Calculated properties

| Compound | Case | Method | Remark | Result |
|---|---|---|---|---|
| F–Br pair (neutral atoms, isolated) | lowest-energy electronic solution found, head-on encounter, energy as E_CM | scalar-relativistic ωB97M-V | not checked against measurements | r_min(E = 1 eV) 1.393 Å; r_min(E = 3 eV) 1.334 Å; r_min(E = 10 eV) 1.211 Å; r_min(E = 30 eV) 1.051 Å; r_min(E = 100 eV) 0.846 Å; r_min(E = 300 eV) 0.644 Å |
| Mn–Ta pair (neutral atoms, isolated) | state: lowest found, energy reference: free atoms | scalar-relativistic ωB97M-V | not checked against measurements | pair potential V(r) at r = 0.7 Å 663.1 eV; pair potential V(r) at r = 0.8 Å 366.8 eV; pair potential V(r) at r = 0.9 Å 207.7 eV |
| additional zinc atom in the amorphous CaMgSi2O6 matrix | total charge +2, sample mean over the set of cells | PBEsol on r2SCAN geometries | not checked against measurements; a learned potential made the glass | migration energy barrier to a distance of 10 Å, referenced to the lowest site 1.78 eV |
| splitting of a free, rearranged MoH5⁺ ion into neutral MoH4 and a singly charged hydrogen cation | - | ωB97M-V//ωB97X-D3(BJ) | not checked against measurements | energy change on dissociation at 0 K 8.16 eV |
| bond scission of adsorbed CHCHCHCO that gives CHCHCHC* and O* on copper (111) | - | rev-vdW-DF2 | not checked against measurements | Δ_rE for separately adsorbed species 0.66 eV |
| gaseous WCl4Br | name: bromotetrachlorotungsten | ωB97M-V//ωB97X-D3(BJ) | not checked against measurements; far from the other functionals | first vertical ionization energy 8.89 eV |
| the gas-phase dissociation SiMe3(OAc) → SiMe2(OAc) + CH3 | - | r2SCAN-D4//ωB97X-D3(BJ) | not checked against measurements | BDE at 0 K 3.62 eV |
| antipolar o-ZrO2 (010) film (Pbca, freestanding, 6 cation layers thick) | clean slab, indexed to a 10.1 × 5.3 × 5.1 Å bulk cell | r2SCAN+rVV10 | not checked against measurements | ⟨q_Bader⟩ of cations in cation layer 1 (surface layer = 1, average of both faces) 2.59 e; ⟨q_Bader⟩ of cations in cation layer 2 (surface layer = 1, average of both faces) 2.67 e; ⟨q_Bader⟩ of cations in cation layer 3 (surface layer = 1, average of both faces) 2.68 e |
| 4H-carborundum | B_C–Va_C, 4H polytype, charge 0, spin 1/2, on the quasi-cubic site of C and the quasi-cubic site of C, about C1 symmetry, nucleus: C with 4 Si at 1.87 to 1.88 Å, 4.87 Å from the atom with the most spin | PBEsol on HSE06 geometries | - | ¹³C Fermi contact term a 19.4 MHz; dipolar ¹³C hyperfine coupling constant T (A∥ = a_iso + 2T) 3.30 MHz; Voronoi spin population of the atom 0.036 electrons |
| bare W(110) surface | C atom (in C6H15NSi; bonded to 3 H and C; one of 3 alike) of reacted SiH3(NiPr2) (split into C6H16NSi (on W) and H (on W)), coverage 0.88 × 10¹⁴ cm⁻² | PBEsol ΔSCF on r2SCAN+rVV10 geometries | not checked against measurements; other products may be lower; the hole is probably overscreened in this small cell; a charge-transfer final state, so the main line may lie higher | C 1s core-electron binding energy shift (ΔCEBE) from C attached to 3 H and another C in an isolated SiH3(NiPr2) molecule, with the adsorbate-free slab's work function added -0.28 eV |
| gaseous NbF3 | - | ωB97M(2)//PBE0-D3(BJ) | a ground state's spin is unsure | E_BS(M_S = 0) − E(S = 1) 10.4 kJ/mol |
| amorphous Ga2O3 | metal atom (of those within 4 Å) whose 1s level changes most at an O vacancy (charge +2) | LAK ΔSCF on r2SCAN geometries | not checked against measurements; a learned potential made the glass; without the cell's charged background, about 0.2 eV higher per unit of positive charge; some sites aren't minima in HSE06; some sites include a lasting rearrangement of the glass | mean Ga 2p core-level binding-energy shift over 16 Ga sites (relative to the Ga mean in the defect-free film) 0.44 eV; Ga 2p BE shift vs. the defect-free film's Ga mean (lowest of 16 Ga sites) -0.80 eV; XPS binding-energy shift of Ga 2p from the gallium average in the defect-free film (highest value among 16 sites where the probed atom is Ga) 1.13 eV; Ga 2p core-level shift (CLS) averaged over the 12 sites with 4 O as bonded neighbours and referenced to the mean Ga binding energy in the defect-free film 0.57 eV; Ga 2p core-level shift (CLS) averaged over the 3 sites with 5 O as bonded neighbours and referenced to the mean Ga binding energy in the defect-free film 0.34 eV |